Relaxed structures from a DFT study of the aqueous equilibrium [Co(H2PO4)(H2O)5]²⁺ + H2PO4⁻ ⇌ [Co(H2PO4)2(H2O)4]⁺ + H2O; ligand, in any protonation state: phosphate

They can include metastable forms and fragments. Learned potentials proposed many of the starting structures.

A dissolved species (1 Co, 12 H, 12 O and 2 P atoms, charge +1, singlet), relaxed in B3LYP-D4 in a continuum of water:
27
pbc="F F F"
Co -0.406 -0.573 -0.737
O 0.143 -0.368 1.058
P 1.508 -0.798 1.651
O 2.5 0.416 1.503
O 1.33 -0.852 3.226
O 2.024 -2.075 1.077
O -0.978 1.231 -0.78
P -0.228 2.316 0.015
O 1.265 2.221 -0.093
O -0.74 2.308 1.518
O -0.688 3.727 -0.513
O 1.322 -0.087 -1.425
O -2.116 -1.139 -0.055
O -1.05 -0.744 -2.554
O 0.193 -2.41 -0.798
H -2.819 -0.502 -0.284
H 1.322 -0.105 -2.398
H -1.658 -0.018 -2.783
H 0.943 -2.488 -0.132
H -1.644 3.909 -0.481
H -1.534 -1.573 -2.724
H 0.896 -1.658 3.559
H 1.517 0.849 -1.147
H -0.653 1.417 1.913
H -0.498 -3.033 -0.508
H 2.126 1.178 0.976
H -2.078 -1.15 0.92

A dissolved species (1 Co, 12 H, 12 O and 2 P atoms, charge +1, singlet), relaxed in B3LYP-D4 in a continuum of water:
27
pbc="F F F"
Co -0.071 -0.588 -0.813
O 0.354 -0.688 1.017
P 1.677 -0.477 1.779
O 1.53 0.803 2.67
O 1.786 -1.58 2.916
O 2.878 -0.472 0.88
O -0.399 1.268 -0.774
P -0.869 2.165 0.37
O 0.089 2.547 1.441
O -2.151 1.395 0.944
O -1.39 3.509 -0.289
O 1.726 -0.267 -1.382
O -1.876 -1.022 -0.26
O -0.583 -0.521 -2.687
O 0.237 -2.488 -1.016
H -2.491 -1.129 -1.008
H 1.8 0.637 -1.736
H -1.145 0.254 -2.868
H 1.112 -2.681 -1.399
H -2.035 3.398 -1.01
H -1.085 -1.3 -2.99
H 2.064 -2.458 2.601
H 2.335 -0.31 -0.563
H -2.465 1.676 1.822
H 0.226 -2.929 -0.147
H 0.973 1.529 2.226
H -2.228 -0.271 0.276

A dissolved species (1 Co, 12 H, 12 O and 2 P atoms, charge +1, singlet), relaxed in B3LYP-D4 in a continuum of water:
27
pbc="F F F"
Co -0.328 -0.46 -0.852
O 0.046 -0.365 0.998
P 1.381 -0.725 1.695
O 2.242 0.589 1.784
O 1.062 -0.982 3.226
O 2.084 -1.87 1.043
O -1.029 1.304 -0.803
P -0.459 2.357 0.162
O 1.04 2.385 0.216
O -1.125 2.177 1.592
O -0.969 3.777 -0.293
O 1.343 0.294 -1.445
O -2.053 -1.142 -0.33
O -0.86 -0.557 -2.717
O 0.461 -2.217 -0.995
H -2.025 -1.411 0.607
H 1.515 1.138 -0.948
H -1.677 -0.052 -2.886
H 1.154 -2.28 -0.264
H -1.934 3.891 -0.362
H -1.034 -1.464 -3.026
H 0.715 -1.87 3.429
H 2.129 -0.271 -1.347
H -1.013 1.263 1.92
H -0.171 -2.94 -0.834
H 1.854 1.353 1.261
H -2.348 -1.924 -0.832

A dissolved species (1 Co, 12 H, 12 O and 2 P atoms, charge +1, singlet), relaxed in B3LYP-D4 in a continuum of water:
27
pbc="F F F"
Co 0.321 0.564 -0.676
O 0.784 -0.303 0.925
P 0.707 0.144 2.399
O 0.443 1.608 2.567
O -0.328 -0.788 3.124
O 2.083 -0.193 3.108
O -1.504 0.112 -0.561
P -2.196 -1.081 0.113
O -1.447 -2.41 -0.329
O -2.377 -1.04 1.592
O -3.653 -1.165 -0.511
O -0.089 2.233 0.154
O 2.156 1.149 -0.881
O 0.7 -1.146 -1.544
O -0.097 1.408 -2.372
H 2.32 -1.137 3.136
H -0.657 -2.237 -0.887
H -1.176 -0.925 2.573
H -3.685 -1.22 -1.483
H 0.5 2.929 -0.188
H 0.105 2.153 1.153
H 2.582 0.831 -1.699
H 2.699 0.807 -0.147
H 0.71 -1.115 -2.519
H 1.561 -1.518 -1.272
H 0.52 1.211 -3.1
H -0.979 1.127 -2.677

A dissolved species (1 Co, 12 H, 12 O and 2 P atoms, charge +1, singlet), relaxed in B3LYP-D4 in a continuum of water:
27
pbc="F F F"
Co 0.372 -0.398 -0.749
O 0.405 -1.114 0.998
P 0.876 -0.387 2.272
O -0.211 0.339 3.02
O 2.077 0.534 1.888
O 1.411 -1.484 3.287
O -0.368 1.268 -0.178
P -1.746 1.694 0.274
O -2.874 1.134 -0.666
O -2.054 1.325 1.73
O -1.908 3.251 0.208
O 1.127 -2.071 -1.346
O 0.278 0.166 -2.603
O -1.443 -1.201 -0.942
O 2.037 0.419 -0.588
H 2.174 -1.997 2.969
H -2.697 0.2 -0.929
H -1.248 0.9 2.313
H -1.825 3.66 -0.673
H 1.62 -2.507 -0.628
H 1.741 -2 -2.1
H -0.532 0.676 -2.786
H 1.018 0.776 -2.782
H -1.612 -1.801 -0.192
H -1.534 -1.745 -1.746
H 2.729 -0.196 -0.882
H 2.186 0.558 0.829

A dissolved species (1 Co, 10 H, 11 O and 2 P atoms, charge +1, singlet), relaxed in B3LYP-D4 in a continuum of water:
24
pbc="F F F"
Co -0.601 0.057 0.469
O 0.789 -1.26 0.557
P 0.01 -2.245 -0.343
O -1.31 -1.458 -0.488
O -0.196 -3.676 0.253
O 0.757 -2.557 -1.657
O 0.047 0.814 -1.131
P 1.468 0.821 -1.707
O 1.524 1.969 -2.797
O 2.475 1.242 -0.554
O 1.924 -0.431 -2.381
O 0.409 1.403 1.459
O -1.361 -0.639 2.114
O -2.159 1.191 0.239
H -2.409 1.7 1.032
H 0.606 1.156 2.381
H -2.166 -1.163 1.946
H 1.259 -1.725 -2.031
H 2.031 1.49 0.284
H -1.62 0.052 2.75
H -2.005 1.845 -0.466
H -0.02 2.278 1.496
H 1.308 2.862 -2.473
H -0.76 -3.726 1.048

A dissolved species (1 Co, 12 H, 12 O and 2 P atoms, charge +1, singlet), relaxed in B3LYP-D4 in a continuum of water:
27
pbc="F F F"
Co 0.306 -0.202 -0.829
O 0.254 -0.804 0.95
P 1.135 -0.484 2.177
O 0.264 0.278 3.232
O 2.41 0.214 1.806
O 1.384 -1.833 2.974
O -0.535 1.443 -0.464
P -1.545 1.838 0.622
O -2.689 0.738 0.666
O -1.022 2.115 1.991
O -2.237 3.179 0.13
O 1.235 -1.829 -1.32
O 0.316 0.328 -2.695
O -1.438 -1.068 -1.017
O 1.989 0.68 -0.656
H 2.043 -2.425 2.571
H -2.525 -0.013 0.053
H -0.274 1.036 2.809
H -2.653 3.133 -0.749
H 0.803 -2.339 -2.03
H 1.28 -2.427 -0.551
H 0.024 -0.356 -3.325
H -0.275 1.092 -2.826
H -1.434 -1.983 -0.676
H -1.777 -1.115 -1.931
H 2.309 0.563 0.309
H 2.652 0.244 -1.22

A dissolved species (1 Co, 12 H, 12 O and 2 P atoms, charge +1, quintet), relaxed in B3LYP-D4 in a continuum of water:
27
pbc="F F F"
Co -0.737 0.368 -1.113
O -0.394 0.599 1.25
P 0.87 1.151 2.071
O 1.533 2.146 1.197
O 0.341 1.706 3.446
O 1.693 -0.066 2.552
O 0.41 -2.899 -0.432
P 1.617 -1.846 -0.512
O 2.346 -1.738 0.787
O 0.982 -0.586 -1.059
O 2.652 -2.426 -1.563
O 0.381 2.11 -1.189
O -1.127 0.176 -2.844
O -1.763 -1.251 -0.306
O -2.395 1.494 -0.623
H -0.931 -0.086 1.69
H -0.091 2.579 3.409
H 1.974 -0.754 1.825
H 0.603 -3.731 0.036
H 2.302 -2.561 -2.462
H 0.893 2.235 -0.341
H -0.145 2.918 -1.306
H -1.986 0.519 -3.152
H -2.595 -1.466 -0.758
H -1.204 -2.06 -0.333
H -2.218 2.388 -0.28
H -3.011 1.083 0.008

A dissolved species (1 Co, 10 H, 11 O and 2 P atoms, charge +1, quintet), relaxed in B3LYP-D4 in a continuum of water:
24
pbc="F F F"
Co 0.925 0.478 -0.588
O -0.299 -2.412 -2.032
P -0.461 -2.4 -0.48
O 0.394 -1.316 0.133
O -1.949 -2.273 -0.073
O -0.017 -3.85 -0.083
O -2.627 0.05 0.639
P -1.685 1.106 1.107
O -0.49 1.424 0.196
O -2.53 2.433 1.273
O -1.01 0.782 2.504
O 1.02 -0.165 -2.283
O 2.596 0.316 0.492
O 1.607 2.359 -1.256
H 2.57 2.439 -1.36
H 3.05 1.12 0.8
H 0.939 0.48 -3.008
H -1.626 0.515 3.21
H -2.249 -1.322 0.215
H 0.195 -1.596 -2.359
H 1.341 3.09 -0.671
H -2.038 3.212 1.588
H 2.603 -0.327 1.223
H -0.261 -4.145 0.813

A dissolved species (1 Co, 12 H, 12 O and 2 P atoms, charge +1, quintet), relaxed in B3LYP-D4 in a continuum of water:
27
pbc="F F F"
Co 0.446 0.39 -0.626
O 0.266 -1.525 2.926
P 1.363 -0.628 2.34
O 0.884 0.429 1.384
O 2.471 -1.517 1.641
O 1.955 -0.092 3.657
O -2.814 0.675 0.751
P -2.348 -0.815 0.583
O -1.144 -0.924 -0.294
O -2.187 -1.464 1.992
O -3.607 -1.606 0.071
O -0.801 2.141 -0.199
O 2.095 1.645 -1.029
O 1.718 -1.34 -0.974
O -0.112 0.456 -2.655
H 2.364 -1.551 0.654
H -2.144 1.345 0.429
H -1.271 -1.43 2.404
H -4.006 -1.274 -0.753
H -0.412 2.73 0.471
H -1.007 2.706 -0.963
H 2.316 1.797 -1.962
H 2.068 2.524 -0.618
H 2.405 -1.217 -1.651
H 1.233 -2.143 -1.231
H 0.366 1.083 -3.223
H -0.097 -0.392 -3.127

A dissolved species (1 Co, 12 H, 12 O and 2 P atoms, charge +1, quintet), relaxed in B3LYP-D4 in a continuum of water:
27
pbc="F F F"
Co 0.453 0.402 -0.639
O 0.283 -1.485 2.94
P 1.344 -0.548 2.354
O 0.816 0.473 1.384
O 2.493 -1.396 1.668
O 1.912 0.036 3.66
O -2.786 0.65 0.815
P -2.334 -0.831 0.556
O -1.158 -0.894 -0.364
O -2.139 -1.549 1.925
O -3.603 -1.604 0.041
O -0.863 2.114 -0.304
O 2.183 1.586 -0.948
O 1.785 -1.287 -0.961
O 0.02 0.506 -2.698
H 2.385 -1.46 0.683
H -2.152 1.328 0.442
H -1.238 -1.463 2.363
H -4.014 -1.25 -0.768
H -0.481 2.797 0.274
H -1.143 2.577 -1.112
H 2.321 1.917 -1.85
H 2.27 2.36 -0.369
H 2.519 -1.111 -1.574
H 1.351 -2.092 -1.291
H 0.64 0.046 -3.287
H -0.862 0.177 -2.94

A dissolved species with 12 outer waters (1 Co, 36 H, 24 O and 2 P atoms, charge +1, singlet), relaxed in B3LYP-D4 in a continuum of water:
63
pbc="F F F"
Co 0.532 -0.453 -0.811
O 1.179 -0.41 0.964
P 2.567 -0.792 1.499
O 3.485 0.492 1.421
O 2.418 -1.031 3.045
O 3.179 -1.963 0.779
O -0.117 1.311 -0.621
P 0.574 2.417 0.193
O 2.076 2.348 0.186
O -0.045 2.486 1.646
O 0.115 3.785 -0.441
O 2.178 0.232 -1.557
O -1.1 -1.172 -0.108
O -0.196 -0.56 -2.584
O 1.24 -2.253 -1.059
H -1.879 -0.675 -0.493
H 2.025 0.584 -2.492
H -0.81 0.194 -2.812
H 2.028 -2.332 -0.448
H -0.892 4.003 -0.38
H -0.729 -1.399 -2.706
H 2.074 -1.98 3.344
H 2.4 1.047 -1.045
H 0.213 1.799 2.334
H 0.596 -2.915 -0.753
H 2.998 1.282 1.032
H -1.171 -1.019 0.878
O 1.636 -3.308 3.763
H 2.058 -3.891 3.084
H 0.658 -3.374 3.609
O 3.014 -4.523 1.731
H 3.098 -3.629 1.318
H 2.502 -5.048 1.097
O -3.105 0.32 -1.014
H -3.95 -0.083 -1.264
H -2.771 0.785 -1.817
O -2.386 4.303 -0.278
H -2.724 3.516 0.229
H -2.799 4.244 -1.154
O 0.044 3.372 -3.245
H 0.149 3.666 -2.315
H -0.006 4.18 -3.779
O -1.549 -0.82 2.494
H -2.43 -0.428 2.596
H -0.926 -0.207 2.954
O -1.635 -2.769 -2.911
H -1.956 -3.053 -2.04
H -1.093 -3.51 -3.226
O -1.058 -3.382 3.368
H -1.307 -3.975 2.643
H -1.293 -2.477 3.051
O -2.97 2.074 1.156
H -3.032 1.412 0.431
H -2.051 2.015 1.472
O -1.873 1.436 -3.209
H -1.271 2.22 -3.259
H -2.282 1.353 -4.084
O 1.877 1.4 -3.887
H 1.433 0.843 -4.545
H 1.24 2.131 -3.703
O 0.365 0.794 3.612
H 1.149 0.202 3.608
H 0.311 1.184 4.498

A dissolved species with 12 outer waters (1 Co, 36 H, 24 O and 2 P atoms, charge +1, singlet), relaxed in B3LYP-D4 in a continuum of water:
63
pbc="F F F"
Co 0.098 0.316 -0.468
O 0.408 0.324 1.403
P 1.694 0.003 2.171
O 2.599 1.293 2.208
O 1.303 -0.221 3.679
O 2.437 -1.187 1.613
O -0.611 2.061 -0.316
P 0.03 3.288 0.344
O 1.494 3.143 0.674
O -0.829 3.711 1.594
O -0.15 4.498 -0.651
O 1.817 1.033 -0.964
O -1.679 -0.37 -0.133
O -0.323 0.343 -2.352
O 0.838 -1.458 -0.614
H -1.893 -0.454 0.847
H 1.998 1.85 -0.439
H -1.252 0.661 -2.483
H 1.394 -1.63 0.181
H -0.979 4.414 -1.23
H -0.226 -0.546 -2.813
H 0.593 -0.971 3.817
H 2.603 0.414 -0.887
H -1.169 2.987 2.215
H 0.139 -2.157 -0.68
H 2.186 2.068 1.712
H -1.772 -1.273 -0.524
O 1.134 -3.6 2.279
H 0.756 -3.909 1.441
H 1.678 -2.818 2.034
O -0.464 -2.03 3.878
H -1.189 -1.616 3.352
H -0.048 -2.704 3.287
O 3.766 -0.737 -0.74
H 3.506 -0.99 0.178
H 4.684 -0.429 -0.69
O -1.798 1.98 3.289
H -1.126 1.949 4.028
H -2.59 2.387 3.673
O -2.823 1.387 -2.248
H -3.575 1.076 -2.776
H -2.918 0.956 -1.378
O 0.079 -1.997 -3.502
H -0.076 -2.067 -4.474
H 1.052 -2.107 -3.358
O 2.814 -2.116 -3.054
H 3.212 -2.999 -3.056
H 3.135 -1.696 -2.227
O -2.316 -0.556 2.426
H -3.258 -0.74 2.561
H -2.168 0.362 2.776
O -2.308 4.155 -2.102
H -2.217 4.458 -3.019
H -2.501 3.19 -2.166
O -0.358 -2.204 -6.208
H -0.586 -1.358 -6.625
H -1.098 -2.791 -6.431
O -1.334 -2.793 -1.337
H -1.633 -3.708 -1.23
H -0.967 -2.702 -2.25
O 0.176 1.893 5.094
H -0.06 1.59 5.984
H 0.67 1.147 4.689
